Simulation summary

When polar Pca2₁ HfO2 containing Er on 6.25% of cation sites together with compensating O-site vacancies on 1.56% of O sites (no applied stress, one SQS realization with cell contents Hf30Er2O63) is calculated with HSE06 on r2SCAN+rVV10 geometries (remark: not checked against measurements; 4f levels left out), the calculated band gap (counting any defect levels) is 4.93 eV.
We ran r2SCAN+rVV10 on isolated palladium atom on a free-standing hexagonal BN monolayer with a single nitrogen vacancy (at the highest point of the minimum-energy path through the sheet) and found that its height above the sheet's mid-plane is -0.36 Å, its Bader charge of Pd is -0.77 e, its Hirshfeld moment of Pd is 0.10 μB, its net spin moment is 1 μB, its shortest Pd-B distance is 1.88 Å and its deformation energy of the sheet is 3.40 eV.
We ran HSE06 on interstitial O in a stack of orthorhombic Hf0.5Zr0.5O2 between TiN(111) electrodes (at interface 1, 1.4 Å away from the last atomic plane of the electrode, 6.3×10¹³ cm⁻²) (remark: one site in one model; run without spin; not checked against measurements) and found that its formation energy at the electrode's Fermi level (against O2 molecules) is -5.46 eV.
We ran RPBE ΔSCF on r2SCAN+rVV10 geometries on a C atom (bonded to H and 2 C; one of 4 alike) of intact adsorbed benzotriazole on bare C54-TiSi2(001) (coverage 0.64 per nm²) (remark: not checked against measurements; the thin slab distorts; the surface is metastable, as it has a lower form) and found that its core-level C 1s binding-energy shift (relative to C bonded to H and 2 C in gaseous benzotriazole, 1.38 and 1.41 Å from its heavy neighbours, after adding the adsorbate-free surface's work function) is -1.95 eV.
When interstitial F in amorphous In-Ga-Zn oxide (In:Ga:Zn = 10:1:1) (at a site where it rests at charge -1 as a fluoride ion, with F bonded to In at 2.14 Å, In at 2.17 Å, Fermi level at the conduction band minimum, against ½F2) is calculated with DD-PBE0 (remark: a learned potential made the glass; not checked against measurements; one site in one model), the formation energy (charge -1) is -2.76 eV.
We ran r2SCAN+rVV10 on an isolated MgO(110) slab of 10 cation planes built from the B1 (Fm-3m) phase (uncapped, lattice free to relax in plane, pre-relaxation areas) (remark: not checked against measurements) and found that its lower principal in-plane strain from the bulk's lattice (positive if tensile) is -3.03 %, its higher principal in-plane strain from the bulk's lattice (positive if tensile) is 2.64 % and its energy gained by relaxing the in-plane lattice is 26.6 meV per cation.
When the bimolecular gas-phase exchange MoO2Br2 + Al(CH3)3 → MoO2(CH3)Br + Al(CH3)2Br is calculated with PBE0-D3(BJ)//ωB97X-D3(BJ) (remark: not checked against measurements), the activation enthalpy at 298 K (from separated reactants, singlet path) is -39.8 kJ/mol.
When the reaction Ir(acac)3(g) + 21/2 O2(g) → Ir(s) + 9 CO2(g) + 6 CO(g) + 15/2 H2(g) + 3 H2O(g) (acac: acetylacetonate) is calculated with RPBE//rev-vdW-DF2 (remark: this method missed its lab check, putting depositions too far uphill), the electronic reaction energy is -35.31 eV, the reaction free energy with each gas at 1 bar (200 °C) is -46.14 eV, the reaction free energy with each gas at 1 bar (300 °C) is -48.04 eV and the reaction free energy with each gas at 1 bar (400 °C) is -49.96 eV.
We ran harmonic transition-state theory on RPBE//rev-vdW-DF2 on the bond-breaking step that turns adsorbed CHNH2 into adsorbed CHNH plus hydrogen adatom on Ni/Si-terminated NiSi(111) and found that its log10 of the forward rate constant in s⁻¹ (200 °C) is 4.0, its log10 of the forward rate constant in s⁻¹ (300 °C) is 5.6, its log10 of the forward rate constant in s⁻¹ (400 °C) is 6.8 and its log10 of the backward rate constant in s⁻¹ (300 °C, per site at unit coverages) is 2.7.
When the reaction [C4H10N]* + Ru(EtCp)2 → EtCp* + [C4H10N]Ru(EtCp) (Ru(EtCp)2 = bis(ethylcyclopentadienyl)ruthenium) at a full inhibitor layer of butylamine (bound by BuNH2 → C4H10N* + ½ H2; 6.1 per nm²), less one molecule per cell, on bare Cu(111) (1.48 nm² cell) is calculated with optB88-vdW//r2SCAN+rVV10 (remark: not checked against measurements; the reference layer relaxed to a lower form), the reaction energy (from the separated reactants to the separated products) is 2.73 eV.
When Si-Si bond oxidation by Cl2 in water (silicon cluster model SiH(SiH3)2-SiH3) (3 additional explicit water molecules, 1 M etchant, single-step oxidation) is calculated with ωB97M-V/SMD//B3LYP-D4 (remark: this method missed its lab check; the change with temperature is unreliable), the Gibbs energy barrier at 80 °C (largest rise from the reactants or any minimum reached first) is 108.4 kJ/mol and the log10 of the Eyring rate per bond in s⁻¹ (80 °C, 1 mol/L of etchant) is -3.2.
When a two-atom system of uncharged Zn and Pt in free space (projectile: Zn, target: Pt at rest, energy: lab frame, scattering: classical, potential: repulsive part, state: lowest found) is calculated with scalar-relativistic r2SCAN (remark: not checked against measurements), the nuclear stopping cross section (at 134 eV) is 226 eV Å², the nuclear stopping cross section (at 401 eV) is 439 eV Å², the nuclear stopping cross section (at 1335 eV) is 834 eV Å² and the nuclear stopping cross section (at 4005 eV) is 1410 eV Å².
We ran harmonic transition-state theory on rev-vdW-DF2 on the loss of Br from Al(N(CH3)2)Br* to form Al(N(CH3)2)* and Br* on the mixed Al/Sc termination of Al3Sc(111) (remark: this method missed its lab check on barriers) and found that its log10 of the forward rate constant in s⁻¹ (200 °C) is 9.7, its log10 of the forward rate constant in s⁻¹ (300 °C) is 10.4, its log10 of the forward rate constant in s⁻¹ (400 °C) is 10.9 and its log10 of the backward rate constant in s⁻¹ (300 °C, per site at unit coverages) is 10.8.
When the reaction AlH3(N(CH3)3)* → AlH3* + N(CH3)3* on Al/Ni-terminated NiAl(110) precovered with 22.4 Ni per nm² (0.94 nm² surface supercell) is calculated with harmonic transition-state theory on optB88-vdW//rev-vdW-DF2 (remark: the same calculation in rev-vdW-DF2 missed its lab check on clean surfaces' barriers; the barrier may be far too high, as the path may not begin at the reactant's lowest pose; only an estimate, as no saddle converged; may be too fast, as any rise to the separated fragments isn't counted), the log10 of the reaction probability per collision from the gas (300 °C) is 0.0.
We ran transition-state theory on optB88-vdW//r2SCAN+rVV10 (no better than guessing on published processes) on the initial uptake of MoO2Cl2 after the inhibitor (dimethylamino)trimethylsilane (100 Pa; a full layer wherever it stays) on bare Ru(0001) vs. a-HfO2 (6.7 OH/nm²) (precursor pressure of 10 Pa) (remark: r2SCAN+rVV10 missed its lab check on sticking probabilities; first steps on ideal surfaces, not a film's selectivity; one patch of a glass that a learned potential made; this approach missed its lab check on selectivity; uptake on Ru(0001) is rough) and found that its log10 of the uptake rate on Ru(0001) over that on HfO2 (250 °C) is 2.2.
When C1 (CaF2-type) CoSi2 with W substituted on Si sites at the Σ11 (113)[1-10] symmetric tilt grain boundary (lowest-energy site, one solute atom per 0.94 nm²) is calculated with r2SCAN, the shortest W-Co distance from the solute is 2.33 Å, the shortest W-Si distance from the solute is 2.58 Å, the Bader charge of the W solute is 0.82 e and the Voronoi volume of the W solute is 14.2 Å³.